Simulation summary

Si(CH3)2(N(C(CH3)(NCH3))(CH3)) in the adsorbed state on the (111) face of Ni was studied in rev-vdW-DF2, where its shortest interfacial N–Ni bond, adsorbate N to surface Ni equals 1.95 angstrom, its shortest interfacial Si–Ni bond, adsorbate Si to surface Ni equals 2.31 angstrom, its longest C-N bond length in the adsorbate equals 1.48 angstrom, its intramolecular C–C bond length of the adsorbed species equals 1.50 angstrom, its internal N-Si bond length of the adsorbate equals 1.92 angstrom and its internal Si-C bond length of the adsorbate equals 1.91 angstrom.